MgTiO2F2 (Cmmm) by HSE -> highest zone-centre vibrational wavenumber from HSE06, excluding the LO shift 751 cm⁻¹
(001) Ti5C4O surface (I4/m) by r²SCAN -> surface formation energy 1.65 J/m²
Ag3CuBe2Si2Se8 (P-4) by r²SCAN -> formation enthalpy -0.48 eV per atom
CsLi3Mg3Bi2Se2 (I-4m2) by r2SCAN+rVV10 -> compression modulus 27 GPa
Ba2SbO4 (I4/mmm) by GGA-PBEsol -> magnetic moment 0.00 Bohr magnetons per atom
ScCoSb (F-43m) by r²SCAN -> mean atomic volume 18.9 Å³ per atom
ScTiAl6 (Fm-3m), spin-orbit: if heavy by r²SCAN -> ω_log 28.1 meV, λ⟨ω²⟩ (r2SCAN, with any SOC correction) 247 meV²
Y4CON2 (R-3m) by r²SCAN -> mean atomic volume 15.2 Å³ per atom
TiWN3 (Imm2) by r²SCAN -> mean atomic volume 10.9 Å³ per atom
Be2B2O5 (Imm2), (010) surface by r²SCAN -> surface formation energy 0.86 J/m²
TiMoRe2 (Fm-3m) by r²SCAN -> energy width of the hyperbolic regime 0.00 eV, chroma 2, CIE 1976 lightness (L*) 80, CIELAB a* 1, b* 0.0, lowest plasma energy E_p over electric-field directions 3.93 eV
cristobalite-like BPO4, temperature: 300 by Boltzmann equation in PET-MAD, on a structure that the potential relaxed and DFT didn't -> direction-averaged lattice thermal conductivity at 300 K from the phonon BTE with a machine-learning interatomic potential 45.04 W/m-K, lattice thermal conductivity (LTC) along the highest-LTC direction, MLFF-based BTE, 300 K 47.51 W/m-K, Boltzmann-transport lattice thermal conductivity κ_l along the poorest-conducting direction at 300 K from a machine-learned force field 40.08 W/m-K, lattice thermal conductivity anisotropy ratio κ_max/κ_min at 300 K (BTE, machine-learned potential) 1.19, average isotopically pure lattice thermal conductivity at 300 K (BTE, machine-learning potential) 45.24 W/m-K, average fractional linewidth Γ/ω at T = 300 K from the phonon BTE with an ML potential 0.73 %